HgZn$_{2}$Se$_{3}$ (#9) by r2SCAN+rVV10 => shear modulus μ 22.9 GPa, Young modulus 61.2 GPa, ν 0.34, density 6.45 g/cm³, incompressibility K 62.6 GPa, universal anisotropy 0.99